| formula | symmetry | case | method | remark | surface formation energy [J/m^2] |
|---|---|---|---|---|---|
| (100)-oriented In4GaBi5 surface | I-4m2 | slab thickness = 4.8 Å | WC | doubtful: it includes the strain energy of another functional's geometry | 0.31 |